According to PET-OMAD-S (machine-learned potential), monoclinic AgInSn2 in C2/m (remark: doubtful) has an atomic volume of 23.8 A^3/atom.

According to SevenNet-0+D3(BJ) (machine-learned potential), trigonal Ga8Se5S3 in P3m1 has an elastic constant C44 of 6.29 GPa and a Hill-averaged Poisson ratio of 0.286.

According to DFT (PBEsol), monoclinic SnSi4C5 in Cm has a lowest optical-branch frequency at the BZ center (negative for an imaginary mode) of 152.9 cm-1.

According to HSE06@PBE, trigonal Al2PAs in P3m1 has a theoretical E_gap of 2.40 eV.

At the PET-OMAD-S (machine-learned potential) level, trigonal Ga2BP3 in P3m1 shows an E_f of -0.20 eV per atom.

At the PBE0@PBE level, a 2D sheet of Mg2Br3Cl shows an IP of 7.97 eV.

When GaN (F-43m) is measured, the static permittivity is 9.4 (zincblende, 300 K). According to DFT (PBEsol), zinc-blende GaN in F-43m has a static relative permittivity of 10.5.

According to DFT (PBE), monoclinic Ge5HfN8 in Pm (remark: doubtful) has a directional harmonic mean hole mass ⟨1/m_h*⟩⁻¹ of 1.631 m0.

At the r2SCAN meta-GGA level, orthorhombic Na3B2Ta2NbO12 in Amm2 shows a m_e* of 0.72 m0.

At the r2SCAN meta-GGA level, monoclinic ZrW4Ti3Si8 in Pm (+1.5% [100] uniaxial strain, lateral dimensions fixed) shows a D(E) averaged from about 0.4 eV below to about 0.4 eV above E_F of 0.570 states/eV per atom, a spin polarisation of the electronic states near the Fermi level of 3.19 % and a highest spin magnetic moment among all atomic sites of 0.278 μ_B.

At the DFT (PBEsol) level, orthorhombic MnCoPd3Pt3 in Pmm2 (at the lattice parameters of MnCoPd3Ni3) shows a D(E) averaged from about 0.2 eV below to about 0.2 eV above E_F of 1.172 states/eV per atom, a spin polarisation of the electronic states near the Fermi level of -32.58 % and a highest spin magnetic moment among all atomic sites of 3.560 μ_B.

According to MACE-MPA-0 (machine-learned potential), monoclinic PdPt3Ge2Si2 in Pm has a lowest optical-branch frequency at the BZ center (negative for an imaginary mode) of 34.50 cm-1.

In the lab, unstrained AlP (F-43m) shows a bulk modulus of 95 GPa. At the DFT (PBEsol) level, B3 AlP (at the lattice parameters of GaP) shows a bulk modulus of 93 GPa.

At the AM05 level, rhombohedral Pb2ZrTiO6 in R3m shows a theoretical minimum direct band gap of 2.760 eV.

At the rev-vdW-DF2 level, trigonal CuPbAl2S5 in P3m1 shows an atomic volume of 18.8 A^3/atom.

According to DFT (PBEsol), a sheet of CdNi2Cl6 has an average nearest-neighbour interatomic distance of 2.388 Å, a vertical height h between the lowest and highest atoms of 2.832 Å, a lattice parameter along the a axis of 3.519 Å, a lattice constant b of 18.61 Å and a mean Cd-site bond distance (CN = 6) of 2.600 Å.